We ran HSE06-D3//r²SCAN+rVV10 on MeOH adsorbed on Ge(100)-(2×1), with one SH and one H on each dimer, and every SH on the same side of the row (molecular adsorption, coverage 0.78 nm⁻²) (remark: not checked against measurements) and found that its adsorption energy (negative if bound) is -0.51 eV.

We ran r²SCAN+rVV10//rev-vdW-DF2 on the CH₂CH₂CH₂CHCH ring adsorbed on Rh(100) (remark: the same calculation in rev-vdW-DF2 missed its lab check) and found that its adsorption energy (negative if bound) is -1.95 eV and its formation energy (against CH4(g) and H2(g)) is 3.47 eV.

We ran RPBE//rev-vdW-DF2 on SiCl4 adsorbed on Ni/Si-terminated NiSi(111) precovered with 1.9 (EtCp) per nm² (1.54 nm² cell) (remark: the same calculation in rev-vdW-DF2 missed its lab check on clean surfaces) and found that its adsorption energy (negative if bound) is 0.20 eV.

We ran r²SCAN+rVV10//rev-vdW-DF2 on H₂ adsorbed on Si-terminated PtSi(011) (axes b < a < c) precovered with 11.4 F per nm² (in-plane cell area 1.58 nm²) (remark: the same calculation in rev-vdW-DF2 missed its lab check on clean surfaces; the surface itself rearranges; the layer rearranges into a lower form than its reference; an adsorbed state may be short-lived; the search may have missed a lower arrangement of the layer; may include a further rebuilding of the surface; the layer is metastable) and found that its adsorption energy (negative if bound) is -0.06 eV and its change in adsorption energy from the clean surface (positive if weaker) is -0.01 eV.